Simulation summary

Compound  Space group  System  Method  Remark  Result
α-cristobalite SiO2(101) with 4.9 single silanols per nm²  -  Zr atom (in C8H26N4Zr; bonded to 4 N, and to 2 O of the surface) of reacted Zr(NMe2)4 (turned into C8H26N4Zr (with H2 from the slab, on O)), coverage 0.61 per nm²  PBEsol ΔSCF on r²SCAN+rVV10 geometries  not checked against measurements; other products may be lower; less sure for a transition metal in a compound  core-level Zr 3d5/2 binding-energy shift (relative to Zr bonded to 4 N in gaseous Zr(NMe2)4) 1.64 eV
O at an interstitial site in amorphous Ga-Zn oxide (Ga:Zn = 2:1 at. ratio)  -  peroxo site, q = 0 geometry: d(O–Ga) = 1.89 Å, d(O–Zn) = 2.22 Å, d(O′–Ga) = 1.86 Å, d(O′–Zn) = 2.05 Å, EF = EC, vs. ½O2  HSE06 (relaxed in HSE06)  a learned potential made the glass; not checked against measurements, and a related check on crystals missed; one site in one model  formation energy (charge 0) 1.08 eV; formation energy (charge -1) -0.29 eV; formation energy (charge -2) -2.28 eV
SiF4 on an otherwise clean W(110) surface  -  molecular adsorption, coverage 0.88 nm⁻²  rev-vdW-DF2  the same calculation in r2SCAN+rVV10 missed its lab check; partly dissociated, with a bond stretched by over 18%; at best metastable, as a reacted form is lower in r2SCAN+rVV10  adsorption energy (negative if bound) -0.73 eV
alpha-AlF3  R-3c  Sn on Al's site  HSE06  the host's gap may be too narrow; this method missed its lab check  transition level above valence band (+1/0) 6.51 eV; transition level below conduction band (+1/0) 4.03 eV; transition level above valence band (0/-1) 6.76 eV; transition level below conduction band (0/-1) 3.78 eV
gas-phase reaction Mo(MeCp)(CO)(NO) + Si(NH2)4 → MoH(NHSi(NH2)3)(MeCp)(CO)(NO)  -  second reactant: a molecular model of an amino group; surface modeled: silicon nitride  r²SCAN-D4//ωB97X-D3(BJ)  not checked against measurements  activation enthalpy at 298 K (from separated reactants, singlet path) -28.4 kJ/mol
amorphous InGaZnO4 (cooled at 270 K/ps)  -  O atom (neighbours In at 2.06 Å (which has 5 O), In at 2.06 Å (5 O), In at 2.10 Å (5 O); 3.3 Å from the defect) at an O vacancy (charge 0; the missing O was bonded to 2 In and 1 Ga; nearest metals Ga at 1.6 Å, In at 1.7 Å, In at 2.5 Å, In at 3.5 Å and In at 3.5 Å)  r²SCAN with a full core hole  such values missed their lab check; a learned potential made the glass  shift of the onset of the O K-edge absorption (relative to the same atom without the defect) 0.00 eV; shift of the centroid of the O K-edge absorption (relative to the same atom without the defect) 0.10 eV
H-covered Si(001)-2×1, strained by −3.0% in its plane  -  reaction SiH2(g) + H* → SiH3* (insertion in a surface bond) at a surface Si atom, 2.22 nm² cell  r²SCAN+rVV10  not checked against measurements; a structure isn't fully relaxed  adsorption energy before reaction (negative if bound) -1.19 eV; reaction energy (from the separated reactants to the product) -2.98 eV
decomposition of surface-bound RuOF to surface-bound RuO and F on Ru(0001) with 23.6 coadsorbed B atoms per nm²  -  1.02 nm² of surface per periodic cell  RPBE//rev-vdW-DF2  the surface itself rearranges; the layer rearranges into a lower form than its reference; the layer has a lower arrangement that the search missed; the search may have missed a lower arrangement of the layer; only an estimate, as no saddle converged  reverse activation barrier from the separately adsorbed products 1.16 eV
4H-SiC  -  Mg_Si–V_Si, 4H polytype, charge +1, spin 3/2, on the quasi-cubic site of Si and the quasi-cubic site of Si, about C1 symmetry, nucleus: Si with 4 C at 1.83 to 1.90 Å, 1.83 Å from the atom with the most spin  PBEsol on HSE06 geometries  a state with opposed spins is lower; the ground state is unsure  net spin on the atom (in its Voronoi cell) 0.016 electrons
amorphous InGaO_x (In/Ga = 1/1)  -  O atom (bonded to 1 In and 2 Ga at 1.83 to 2.11 Å), defect-free, melt-quenched sample 1  r2SCAN  such values missed their lab check; a learned potential made the glass  quadrupole coupling C_Q of ¹⁷O 5.83 MHz; field-gradient asymmetry η 0.47
gaseous InBr  -  name: indium monobromide  ωB97X-D3(BJ)  -  In-Br distance 2.530 Å
substitutional N at the O site in a-InGaZnO with In:Ga:Zn = 3:1:2  -  mean over sites, EF = E_CBM, vs. ½N2 and ½O2  r2SCAN  a learned potential made the glass; not checked against measurements, and a related check on crystals missed  formation energy (charge +1) 5.13 eV; formation energy (charge -1) 4.33 eV
hydrogenated amorphous silicon carbide (SiC:H) with 42% H (modelled as Si40C44H60)  -  reaction Si-Si + H2 → Si-H + H-Si of one molecule with one Si-Si bond, at one 2.29 Å bond picked for a low transition state, with the attacked Si bonded to 2 C and 2 Si, and the leaving Si to 1 H, 2 C and 1 Si at angles of 94°, 107° and 116° to the bond, with the molecule beside it, before it reacts  r²SCAN+rVV10  the glass is a bond-switching model  distance from the attacked Si to the leaving Si 2.29 Å; distance from the attacked Si to the molecule's attacking H 4.06 Å; distance from the molecule's attacking H to the transferred H 0.75 Å; distance from the leaving Si to the transferred H 3.05 Å
uncovered (111) face of iridium  -  surface Ir atom (bonded to 9 Ir, and to N of the adsorbate; 0.1 Å above the adsorbate-free surface's top heavy atom) beside intact adsorbed NMe3, surface concentration Γ = 0.98 nm⁻²  RPBE ΔSCF on r²SCAN+rVV10 geometries  its lab check passed, but had no case like this  core-level Ir 4f7/2 binding energy (from the Fermi level, calibrated to one measured line) 60.61 eV; core-level Ir 4f7/2 binding-energy shift (relative to the substrate's own line) -0.19 eV
amorphous HfO2 surface with an OH density of 6.7 nm⁻²  -  reaction O-[C4H12NSi]* + Hf(NMe2)4 → O-Hf(NMe2)3* + [C4H12NSi]NMe2 (Hf(NMe2)4 = tetrakis(dimethylamido)hafnium) at a full inhibitor layer of bis(dimethylamino)dimethylsilane (bound by SiMe2(NMe2)2 + H* → SiC4H12N* + C2H7N; 1.7 per nm²), less one molecule per cell,, A = 1.19 nm², P = 10 Pa  transition-state theory on ωB97M-V//r²SCAN+rVV10  not checked against measurements; from a constrained structure, not a true saddle; one patch of a glass that a learned potential made; other bonds change too; the separated products may be too high; with estimated vibrations  log10 of the net rate per site in s⁻¹, ignoring competing reactions (150 °C) -7.2; log10 of the net rate per site in s⁻¹, ignoring competing reactions (250 °C) -6.1; log10 of the net rate per site in s⁻¹, ignoring competing reactions (350 °C) -6.4
a free-standing (-111) film of 6 cation layers cut from monoclinic (P21/c) ZrO2  -  bare  r²SCAN+rVV10  not checked against measurements  mean cation Bader charge in cation layer 1 (counted from the surface, mean of both faces) 2.64 e; mean cation Bader charge in cation layer 2 (counted from the surface, mean of both faces) 2.68 e; mean cation Bader charge in cation layer 3 (counted from the surface, mean of both faces) 2.68 e
clean (110) facet of Mo  -  reaction MoCl5 → MoCl4* + Cl* at a full inhibitor layer of butyl(dimethylamino)dimethylsilane (bound by SiMe2(nBu)(NMe2) → SiC8H20N* + ½ H2; 2.0 per nm²), A = 1.54 nm², P = 10 Pa  transition-state theory on r²SCAN+rVV10  not checked against measurements; an upper limit; the inhibitors move aside, over an unknown barrier; with estimated vibrations  log10 of the reaction probability per collision (400 °C) 0.0
gaseous TaCl4(OH)  -  -  PBE0-D3(BJ)  -  shortest Ta-Cl distance (centre to ligand) 2.276 Å; longest Ta-Cl distance (centre to ligand) 2.340 Å; Ta-O distance (centre to ligand) 1.865 Å; intrinsic atomic orbital charge on the central Ta 1.46 e; Bader charge on the central Ta 2.72 e
gaseous GeMe2(NH2)⁺  -  singlet, cation of: amidodimethylgermanium  ωB97X-D3(BJ)  -  Ge-C distance (center to ligand) 1.909 Å; Ge-N distance 1.746 Å; C-Ge-C angle 126 degrees; C-Ge-N angle 117 degrees
HBr adsorbed on the clean GaAs(110) surface  -  molecular adsorption, coverage 0.74 nm⁻²  ωB97M-V//r²SCAN+rVV10  the same calculation in r2SCAN+rVV10 missed its lab check; at best metastable, as a reacted form is lower in r2SCAN+rVV10  adsorption energy (negative if bound) -0.41 eV
wurtzite GaN alloyed with Mg and Ta at 4.17% and 2.08% of the cation sites, respectively  -  fully relaxed, single Ga45Mg2TaN48 SQS  PBEsol  not checked against measurements  lattice constant a 3.196 Å; lattice constant c 5.194 Å
CuAu-ordered Ga0.5Al0.5As  -  Ti_Ga, atomically ordered alloy  DD-RSH-CAM  -  distance from the Ti atom to its nearest neighbour, As (charge +1) 2.46 Å; displacement of the Ti atom from the lattice site (charge +1) 0.03 Å; distance from the Ti atom to its nearest neighbour, As (charge 0) 2.51 Å; displacement of the Ti atom from the lattice site (charge 0) 0.02 Å; distance from the Ti atom to its nearest neighbour, As (charge -1) 2.56 Å; displacement of the Ti atom from the lattice site (charge -1) 0.01 Å
tetragonal (P42/nmc) ZrO2 with Y on 6.25% of the cation sites and compensating vacancies on 1.56% of the O sites, with the dopants filling adjacent cation planes in turn, normal to the polar phase's b axis  -  stress-free, Zr30Y2O63 cell  r²SCAN+rVV10  -  effective coordination number of Y 7.8; mean bond length of Y 2.301 Å; effective coordination number of Zr 6.7; mean bond length of Zr 2.157 Å; effective coordination number of O 3.4; mean bond length of O 2.165 Å
gas-phase reaction MoHI3 → MoI2 + HI  -  -  transition-state theory on ωB97M(2)//ωB97M-V  not checked against measurements; the products need a change of spin  log10 of the high-pressure rate constant in s⁻¹ (200 °C) -13.3; log10 of the high-pressure rate constant in s⁻¹ (300 °C) -8.5; log10 of the high-pressure rate constant in s⁻¹ (400 °C) -5.1